1. SrPdCdCu (space group F-43m): SevenNet-0 (machine-learned potential) lowest optical phonon at the zone centre (negative if imaginary) 16.72 cm⁻¹
2. YAg2P2 (space group I4/mmm), at the lattice parameters of YNi2P2: DFT-PBEsol calculated band gap 0.00 eV
3. FeCoPd (space group I4mm): DFT (LDA) density of states within about 0.2 eV of the Fermi level 0.933 states/eV per atom, mean Fermi velocity 2.806 10⁵ m/s, spin polarisation near the Fermi level -63.43 %, largest spin moment on one atom 2.766 μB
4. ScAlN2 (space group P-3m1): PET-OMat-S (machine-learned potential) formation energy -1.54 eV/atom
5. Sn2GeSiO8 (space group P2/m), ε_biax = -3% in the (001) plane: DFT-PBEsol volume 10.1 Å³/atom
6. LiMnSeTe (space group Cm), [100] axis strained uniaxially by +1.5%: DFT-PBEsol lattice constant a 7.881 Å, lattice constant b 3.299 Å, lattice constant c 8.104 Å, density 4.614 g/cm³, mean distance to the nearest neighbour 2.509 Å, shortest distance from Se to its first shell of neighbours 2.441 Å
7. Na4MgTe2Cl2 (space group I4/mmm), [110] axis strained uniaxially by -2.25%: DFT (LDA) calculated smallest direct gap 1.001 eV
8. famatinite (Cu3SbS4), ε_biax = +3% in the (100) plane: TPSS density of states within about 0.2 eV of the Fermi level 0.199 states/eV per atom